Sc in place of one Si atom 1.6 Å below the Ni/Si-terminated NiSi(010) surface, axes b < a < c
functional: rev-vdW-DF2
remark: this method missed its lab check on pure metals
E_sub (Sc replacing Si, solid Sc and Si as references): -0.01 eV
energy of the impurity at this site relative to the same kind of site 5.0 Å deep (negative means more stable here): -0.30 eV

Rh in place of one Ti atom 1.0 Å below the Si-terminated C49-TiSi2(021) surface, axes a < c < b
functional: RPBE on rescaled rev-vdW-DF2 geometries
remark: the same calculation in rev-vdW-DF2 missed its lab check on pure metals; the real surface would probably be partly covered by its own adatoms
E_sub (Rh replacing Ti, solid Rh and Ti as references): 0.24 eV
energy of the impurity at this site relative to the same kind of site 4.5 Å deep (negative means more stable here): -1.34 eV

Hf in place of one Ti atom 0.8 Å below the Si/Ti-terminated TiSi(210) surface, axes b < c < a
functional: r2SCAN+rVV10 on rescaled rev-vdW-DF2 geometries
remark: the same calculation in rev-vdW-DF2 missed its lab check on pure metals
E_sub (Hf replacing Ti, solid Hf and Ti as references): -0.02 eV
energy of the impurity at this site relative to the same kind of site 5.1 Å deep (negative means more stable here): -0.10 eV

I_Si in Ti5Si3(0001) (Si/Ti-terminated, site depth 5.1 Å)
functional: rev-vdW-DF2
remark: this method missed its lab check on pure metals; run without spin, though it may be magnetic
substitution energy of I for Si (I referenced to gas-phase HI minus ½ H2, Si to solid Si): 2.23 eV

Sc in place of one Mo atom 3.0 Å below the Mo(100) surface
functional: BEEF-vdW on rescaled rev-vdW-DF2 geometries
remark: the same calculation in rev-vdW-DF2 missed its lab check on pure metals
E_sub (Sc replacing Mo, solid Sc and Mo as references): -0.21 eV
energy of the impurity at this site relative to the same kind of site 4.6 Å deep (negative means more stable here): -0.56 eV